Simulation summary

At the transition-state theory on HSE06-D3(BJ)//r2SCAN+rVV10 level, the etch step (*NH)3SiF + CH3F(g) → (*NH)2SiF2 + *NH(CH3) (CH3F breaking the Si-N back bond; NH in place of three of the site's O neighbours) on α-cristobalite SiO2(101) with a single-silanol density of 4.9 × 10^14 cm⁻² (periodic surface cell, 1.63 nm² in area) (remark: r2SCAN+rVV10 missed its lab check on barriers) shows a lg(r/s⁻¹) per free surface site at 25 °C, starting from the gas at a pressure of 1 Torr of -42.3, a lg(r/s⁻¹) per free surface site at 250 °C, starting from the gas at a pressure of 1 Torr of -23.6, a lg(r/s⁻¹) per free surface site at 600 °C, starting from the gas at a pressure of 1 Torr of -13.3, a log10 of the rate constant (s⁻¹) from the adsorbed state at 25 °C of -37.6, a log10 of the rate constant (s⁻¹) from the adsorbed state at 250 °C of -16.8 and a log10 of the rate constant (s⁻¹) from the adsorbed state at 600 °C of -5.7. At the transition-state theory on RPBE//r2SCAN+rVV10 level, the etch step (*Si)3Si• + SF6(g) → (*Si)3SiF + SF5(g) (the dangling bond taking F from SF6) on (111) surface of silicon with one F atop every top-layer Si atom (periodic surface cell, 1.15 nm² in area) (remark: r2SCAN+rVV10 missed its lab check on barriers; semilocal DFT tends to lower or remove radicals' barriers) shows a lg(r/s⁻¹) per free surface site at 25 °C, starting from the gas at a pressure of 1 Torr of -2.2, a lg(r/s⁻¹) per free surface site at 250 °C, starting from the gas at a pressure of 1 Torr of 0.3 and a lg(r/s⁻¹) per free surface site at 600 °C, starting from the gas at a pressure of 1 Torr of 1.9. At the transition-state theory on RPBE//r2SCAN+rVV10 level, the reaction GeCl2(g) + H* → GeHCl2* (insertion in a surface bond) at a surface Ge atom next to Ge on hydrogen-terminated Si(001)-2×1 surface (simulation box cross-sectional area: 2.36 nm2) (remark: not checked against measurements) shows a lg(r/s⁻¹) per vacant site for reaction from the gas phase at 400 °C and 1 Torr of -8.8, a lg(r/s⁻¹) per vacant site for reaction from the gas phase at 600 °C and 1 Torr of -6.4, a lg(r/s⁻¹) per vacant site for reaction from the gas phase at 800 °C and 1 Torr of -4.9 and a lg(r/s⁻¹) per vacant site for reaction from the gas phase at 1000 °C and 1 Torr of -3.8. According to transition-state theory on rev-vdW-DF2//r2SCAN+rVV10, the reaction PH3(g) → PH2* + H* (dissociative adsorption) at the two atoms of one dimer (bare Ge and bare Ge) on clean Ge0.875Sn0.125(001)-2×1, strained to the lattice of Ge (−1.9%) (2.56 nm² cell) (remark: r2SCAN+rVV10 missed its lab check on barriers; one random arrangement of the alloy) has a log rate (base 10, s⁻¹ per free site) with the gas at 1 Torr as the initial state, at 300 °C of 1.1, a log rate (base 10, s⁻¹ per free site) with the gas at 1 Torr as the initial state, at 400 °C of 1.3, a log rate (base 10, s⁻¹ per free site) with the gas at 1 Torr as the initial state, at 500 °C of 1.4, a log10 of the rate constant in s⁻¹ from the adsorbed state at 300 °C of 5.2, a log10 of the rate constant in s⁻¹ from the adsorbed state at 400 °C of 6.2 and a log10 of the rate constant in s⁻¹ from the adsorbed state at 500 °C of 7.0. According to transition-state theory on HSE06-D3(BJ)//r2SCAN+rVV10, the reaction N-SiH2Cl* + NH3 → N-SiH2(NH2)* + HCl (co-reactant's ligand exchange; following N-H* + SiH2Cl2 → N-SiH2Cl* + HCl; the grafted Si is bonded to one NH of the surface) on β-Si3N4(0001) with 6.0 NH2 and 6.0 NH per nm² (1.50 nm² cell) (remark: r2SCAN+rVV10 missed its lab check on barriers; the products lie above the transition state) has a log rate (base 10, s⁻¹ per free site) with the gas at 1 Torr as the initial state, at 100 °C of -1.7, a log rate (base 10, s⁻¹ per free site) with the gas at 1 Torr as the initial state, at 200 °C of -0.9, a log rate (base 10, s⁻¹ per free site) with the gas at 1 Torr as the initial state, at 300 °C of -0.3, a log rate (base 10, s⁻¹ per free site) with the gas at 1 Torr as the initial state, at 400 °C of 0.1, a log10 of the rate constant in s⁻¹ from the adsorbed state at 100 °C of 4.6 and a log10 of the rate constant in s⁻¹ from the adsorbed state at 200 °C of 6.1. At the transition-state theory on RPBE//r2SCAN+rVV10 level, the reaction NH3(g) → NH2* + H* (dissociative adsorption; NH2 goes to the Al atom and H to the N atom) at two bonded surface atoms (bare Al and bare N) on bare AlN(11-20) (slab model with a 1.07 nm² lateral cell) (remark: r2SCAN+rVV10 missed its lab check on barriers) shows a log rate (base 10, s⁻¹ per free site) with the gas at 1 Torr as the initial state, at 1100 °C of 3.1, a log rate (base 10, s⁻¹ per free site) with the gas at 1 Torr as the initial state, at 1350 °C of 3.1, a log rate (base 10, s⁻¹ per free site) with the gas at 1 Torr as the initial state, at 1600 °C of 3.2, a log10 of the rate constant in s⁻¹ from the adsorbed state at 1100 °C of 9.4, a log10 of the rate constant in s⁻¹ from the adsorbed state at 1350 °C of 10.1 and a log10 of the rate constant in s⁻¹ from the adsorbed state at 1600 °C of 10.5. According to transition-state theory on rev-vdW-DF2//r2SCAN+rVV10, the reaction SiH2Cl2(g) → SiH2Cl* + Cl* (dissociative adsorption; SiH2Cl goes to the Si atom and Cl to the Ga atom) at the two atoms of one dimer (bare Si and bare Ga) on hydrogen-passivated (2×1) reconstruction of the silicon (001) surface, outside the reaction site (slab model with a 2.36 nm² lateral cell) (remark: r2SCAN+rVV10 missed its lab check on barriers) has a log rate (base 10, s⁻¹ per free site) with the gas at 1 Torr as the initial state, at 400 °C of 1.3, a log rate (base 10, s⁻¹ per free site) with the gas at 1 Torr as the initial state, at 600 °C of 1.5, a log rate (base 10, s⁻¹ per free site) with the gas at 1 Torr as the initial state, at 800 °C of 1.6, a log rate (base 10, s⁻¹ per free site) with the gas at 1 Torr as the initial state, at 1000 °C of 1.7, a log10 of the rate constant in s⁻¹ from the adsorbed state at 400 °C of 9.5 and a log10 of the rate constant in s⁻¹ from the adsorbed state at 600 °C of 10.1. According to transition-state theory on RPBE//r2SCAN+rVV10, the reaction CH3Cl(g) → CH3* + Cl* (dissociative adsorption; CH3 goes to the C atom and Cl to the Si atom) at an atom of a step's edge and a top atom bonded to it (bare C and bare Si) on bilayer-stepped 4H-SiC(0001), otherwise H-saturated (slab model with a 2.62 nm² lateral cell) (remark: r2SCAN+rVV10 missed its lab check on barriers) has a log rate (base 10, s⁻¹ per free site) with the gas at 1 Torr as the initial state, at 1100 °C of 1.5, a log rate (base 10, s⁻¹ per free site) with the gas at 1 Torr as the initial state, at 1350 °C of 2.0 and a log rate (base 10, s⁻¹ per free site) with the gas at 1 Torr as the initial state, at 1600 °C of 2.3.